Simulation summary

Calculations on SnSc6Se3S2 (space group C2/m) with r2SCAN meta-GGA yield an electronic density of states at the Fermi level N(EF) of 0.40 per eV per atom.
Calculations on Mg6MnPt5 (space group Immm) with r2SCAN meta-GGA yield an electronic density of states at the Fermi level N(EF) of 0.24 per eV per atom.
With r2SCAN meta-GGA, we obtain for Ir3CoLa2Si4 (space group P-4m2) an electronic density of states at the Fermi level N(EF) of 0.37 per eV per atom.
Calculations on PdGe2 (space group Fm-3m) with r2SCAN meta-GGA yield an electronic density of states at the Fermi level N(EF) of 0.34 per eV per atom.
With r2SCAN meta-GGA, we obtain for TiW (space group Pmma) an electronic density of states at the Fermi level N(EF) of 1.09 per eV per atom.
With r2SCAN meta-GGA, we obtain for Zn3Ni13 (space group Amm2) an electronic density of states at the Fermi level N(EF) of 1.02 per eV per atom.
With r2SCAN meta-GGA, we obtain for SnGa2Sc8 (space group C2/m) an electronic density of states at the Fermi level N(EF) of 0.86 per eV per atom.
With r2SCAN meta-GGA, we obtain for Zr3RhPtAuZn3 (space group P-6) an electronic density of states at the Fermi level N(EF) of 0.49 per eV per atom.
Calculations on Ru5FeZr6 (space group Immm) with r2SCAN meta-GGA yield an electronic density of states at the Fermi level N(EF) of 0.31 per eV per atom.
Calculations on Au4TiMg3 (space group Pmmm) with r2SCAN meta-GGA yield an electronic density of states at the Fermi level N(EF) of 0.38 per eV per atom.
Calculations on Pt2Sr3Ge4 (space group C2/m) with r2SCAN meta-GGA yield an electronic density of states at the Fermi level N(EF) of 0.31 per eV per atom.
With r2SCAN meta-GGA, we obtain for Ir4MoTi5 (space group P4/mmm) an electronic density of states at the Fermi level N(EF) of 0.85 per eV per atom.
Calculations on Zn5Ni6Ti (space group P2/m) with r2SCAN meta-GGA yield an electronic density of states at the Fermi level N(EF) of 0.37 per eV per atom.
Calculations on PbAl5Ba5 (space group P-6m2) with r2SCAN meta-GGA yield an electronic density of states at the Fermi level N(EF) of 0.33 per eV per atom.
Calculations on IrNiCo14 (space group P4/mmm) with r2SCAN meta-GGA yield an electronic density of states at the Fermi level N(EF) of 0.75 per eV per atom.
With r2SCAN meta-GGA, we obtain for MnCoSi2 (space group P21) an electronic density of states at the Fermi level N(EF) of 0.30 per eV per atom.
With r2SCAN meta-GGA, we obtain for VCo2Se4 (space group C2/m) an electronic density of states at the Fermi level N(EF) of 0.37 per eV per atom.
With r2SCAN meta-GGA, we obtain for PtRhCoHf (space group Pmmm) an electronic density of states at the Fermi level N(EF) of 0.38 per eV per atom.
With r²SCAN+rVV10, we obtain for Bi3Au2 (space group P21/m) an electronic density of states at the Fermi level N(EF) of 0.43 per eV per atom.
Calculations on AlFeMnCr (space group R3m) with r2SCAN meta-GGA yield an electronic density of states at the Fermi level N(EF) of 0.48 per eV per atom.
Calculations on In2Mg2Ca3 (space group Immm) with r2SCAN meta-GGA yield an electronic density of states at the Fermi level N(EF) of 0.41 per eV per atom.
Calculations on In8Ba (space group I4/mmm) with r2SCAN meta-GGA yield an electronic density of states at the Fermi level N(EF) of 0.42 per eV per atom.
Calculations on CaFe2Si2 (space group I4/mmm) with r2SCAN meta-GGA yield an electronic density of states at the Fermi level N(EF) of 0.37 per eV per atom.
With r2SCAN meta-GGA, we obtain for Zn2PdNi (space group P4/mmm) an electronic density of states at the Fermi level N(EF) of 0.27 per eV per atom.